Calculated properties

Formula; Symmetry; System; Functional; Remark; Result
polar o-ZrO2 with 3.12% of the cations replaced by Mg and 1.56% of the O sites left vacant as compensation; -; Zr31MgO63 SQS supercell, one configuration, matched to the polar phase's (111) plane at 0% biaxial strain, own lowest-energy orientation; r2SCAN+rVV10; not checked against measurements; "shortest pseudocubic lattice parameter 5.064 Å; intermediate axis length of the pseudocubic unit cell 5.091 Å; length of the longest pseudocubic cell edge 5.264 Å"
VSi2; P6_222; H_i center, a further low-energy position, H adjacent to 2 V and 2 Si, 1.62 Å off the closest undisplaced Si site; r2SCAN; -; "net Bader charge of hydrogen -0.71 e; volume of the H atom's Bader basin 3.9 Å³"
bromine transfer from adsorbed MoOBr4 to the Si-terminated (10-11) surface of hexagonal MoSi2 to form adsorbed MoOBr3; -; -; r2SCAN+rVV10//rev-vdW-DF2; "this method puts whole depositions too far uphill; the surface itself rearranges"; surface reaction energy ΔE, each adsorbate in its own cell -0.98 eV
Cu; Fm-3m; H_i-O_i defect pair, 108-site cell, pair separation 5.08 Å, no common host neighbours, H with 6 and O with 6 Cu neighbours; RPBE on rescaled r2SCAN geometries; not checked against measurements; pair binding energy (positive when binding is favorable) 0.001 eV
Al-substituted 3C-SiC (F-43m, 1.56% of the C sublattice, dopant concentration 7.6×10²⁰ cm⁻³); -; periodic neutral impurities, r2SCAN lattice of the undoped host, spin-orbit coupling neglected; r2SCAN; not checked against measurements; "band velocity relative to the undoped band's (corrected for the array's band folding, valence band, at the level that one hole per dopant would reach) 0.86; unfolded valence-band spectral weight retained at the filling level for one hole per dopant atom 80 %; share of the band on Al (valence band, at the level that one hole per dopant would reach) 0.5 %; share of the band on the replaced atom before doping (valence band, at the level that one hole per dopant would reach) 1.1 %"
an O vacancy with added H near the interface of amorphous Al2O3 on amorphous In3GaZn2O8; -; 0.4 Å into the amorphous Al2O3 from interface 2; r2SCAN; "one site in one model; includes a wider rearrangement of the stack; not checked against measurements"; hydrogen binding energy (positive when bound, relative to the free atom) for a charge-conserving reaction at q = +1 3.47 eV
bare Ru(0001); -; C atom (bonded to H and 2 C, and to Ru of the surface) of intact adsorbed acetylacetone (enol), coverage 0.99 per nm²; PBEsol ΔSCF on r2SCAN+rVV10 geometries; not checked against measurements; core-level C 1s binding-energy shift (relative to C bonded to H and 2 C in gaseous Hacac, after adding the adsorbate-free surface's work function) -0.56 eV
Cu2O; Pn-3m; vacancy of Cu next to a vacancy of Cu, in its lowest form at each charge; HSEsol; not checked against measurements; relaxation volume of the defect with charge 0 -16.4 Å³
reaction Ti(N(CH3)2)2(CH3)Cl* → Ti(N(CH3)2)2Cl* + CH3* on Al-terminated Al3Ti(110); -; -; RPBE//rev-vdW-DF2; -; energy barrier for the surface reaction from the adsorbed initial state 0.33 eV
TlCu4S3; P4/mmm; r²SCAN geometry; r2SCAN; -; "(ρ₀λ)_a, constant mean free path 21.5 ×10⁻¹⁶ Ω m²; ρ₀λ product along c (constant mean free path approximation) 80.4 ×10⁻¹⁶ Ω m²; ρλ product (constant mean free path, from the direction-averaged conductivity) 28.4 ×10⁻¹⁶ Ω m²"
gas-phase reaction GeCl3(dmp) → GeCl3 + dmp; -; dmp: 3-dimethylaminopropyl; a collision-limit estimate on ωB97M(2)//PBE0-D3(BJ); not checked against measurements; "upper-limit estimate of log10(k_∞ / s⁻¹) at T = 200 °C -16.9; upper-limit estimate of log10(k_∞ / s⁻¹) at T = 300 °C -10.3; upper-limit estimate of log10(k_∞ / s⁻¹) at T = 400 °C -5.6"
free-standing (001) slab of polar orthorhombic (Pca21) HfO2 with 6 cation layers; -; c-axis polarization, per 26 Å² cell: 1 extra F⁻ on the positive side, 1 extra H⁺ on the negative side; r2SCAN+rVV10; "the same calculation in HSE06 missed its lab check; sensitive to the arrangement of H; the k-mesh can miss a band edge"; "IP (bulk VBM, P⁺ surface) 6.77 eV; IP (bulk VBM, P⁻ surface) 6.86 eV"
N-doped amorphous In-Zn-O (one N_O, In:Zn = 2:1); -; site-averaged, Fermi level at the conduction band minimum (n-type limit), ½N2 and ½O2 references; DD-PBE0; "a learned potential made the glass; not checked against measurements, and a related check on crystals missed"; "ΔE_f (charge +1) 5.13 eV; ΔE_f (charge -1) 4.09 eV"
hydrogen interstitial defect in amorphous In-Ga-Zn oxide of metal composition In:Ga:Zn = 4:1:1; -; charge -1, hydroxyl O bonded to In at 2.18 and 2.21 Å, next O at 2.68 Å from H; r2SCAN; "a learned potential made the glass; this method's wavenumbers just missed their lab check"; "O-H stretching mode frequency (harmonic) 3332 cm^-1; oxygen–hydrogen bond length 0.980 Å; q_Bader(H) 0.49 e"
Ta-substituted Nb(110) (one host atom replaced in the top layer); -; -; r2SCAN+rVV10 on rescaled rev-vdW-DF2 geometries; the same calculation in rev-vdW-DF2 missed its lab check on pure metals; "substitution energy E_sub (Ta on the Nb site, elemental solid reference states) 0.19 eV; energy of the impurity at this site relative to the same kind of site 4.6 Å deep (negative means more stable here) 0.21 eV"
beta-Ga2O3; C2/m; vacancy of Ga, charge +2, spin 3/2, on the Ga site with 4 O at a mean 1.84 Å, about C1 symmetry, nucleus: Ga with 4 O at 1.83 to 1.87 Å, 6.17 Å from the atom with the most spin, mean of 2 alike; DD-PBE0 on HSE06 geometries; "a lower, rearranged state exists; the state is in doubt; the ground state is unsure; the isotropic part lacks core polarization"; "Fermi contact term for ⁶⁹Ga -15.9 MHz; axial hyperfine coupling constant b of ⁶⁹Ga (with A∥ = a + 2b) 0.34 MHz"
C2H2 on the Al/Ir-terminated (110) surface of IrAl; -; -; rev-vdW-DF2; this method missed its lab check; "E_ad (negative = bound) -2.75 eV; reaction energy of formation from gaseous CH4 and gaseous H2 1.75 eV"
initially unpassivated, dimerized germanium (100) in the buckled p(2×2) structure, after adsorbing 9.4 fluorine atoms per nm²; -; reaction HF(g) → F(surface) + 1/2 H2(g), 1.28 nm² surface cell; rev-vdW-DF2//r2SCAN+rVV10; "r2SCAN+rVV10 missed its lab check on metals; a rebuilt layer, which a real surface needn't reach"; average reaction energy from zero to this coverage -0.66 eV
cubic rocksalt (B1) GaN with magnesium and zirconium substituting 4.17% and 4.17% of the cations, respectively; -; zero pressure, one Ga44Mg2Zr2N48 SQS; r2SCAN+rVV10; -; "effective CN of N 5.9; mean bond length at N sites 2.115 Å"
reaction GeCl3(O2CH)(g) → GeCl2(O2CH)(g) + Cl(g); -; -; ωB97M-V//ωB97X-D3(BJ); not checked against measurements; bond strength (BDE, 0 K) 3.77 eV
a-InGaO (In:Ga = 2:1); -; "O atom (bonded to 3 In and 1 Ga; 2.69 Å from the defect) at interstitial H (charge -1; as a hydroxyl; nearest metals In at 2.4 Å, In at 2.6 Å, In at 2.7 Å, In at 2.8 Å and Ga at 3.1 Å)"; LAK on r2SCAN geometries; "such values missed their lab check; a learned potential made the glass; metals trap two of the electrons, and in HSE06 such forms are almost never as stable as charge +1; the sign means little, as η is near 1"; ¹⁷O quadrupolar coupling constant C_Q 1.03 MHz
Os; P6_3/mmc; isolated [2-1-10] nanowire with a diameter of 0.96 nm, made, periodic cell of 14 atoms, current parallel to the wire, at 300 K; PBEsol + non-self-consistent spin-orbit coupling on rescaled r2SCAN geometries; "not checked against measurements; functionals differ widely on its moments"; "ballistic conductance 13.2 G₀; Sharvin conductance per unit area 1.44 ×10¹⁵ S/m²; conductance per unit cross section relative to bulk in the ballistic limit 1.27; relative conductivity σ/σ_bulk (constant-τ approximation, same τ for both) 0.773"
hexagonal GaN; -; W_i center, charge +3, spin 1/2, about Cs symmetry, nucleus: W with 5 N at 1.97 to 2.49 Å and 1 Ga at 2.40 Å, part of the defect and with the most spin; PBEsol on HSE06 geometries; -; net unpaired spin inside the atomic Voronoi polyhedron 0.742 electrons
an O vacancy holding two H in amorphous In-Ga-Zn oxide (In:Ga:Zn = 3:1:1); -; -; HSE06 (relaxed in HSE06); "a learned potential made the glass; not checked against measurements; a larger cell would probably lower r2SCAN's barrier at most sites"; standard deviation σ over sites of the smallest single-jump barrier from two H on metal atoms to molecular H2 in the 0 charge state 0.21 eV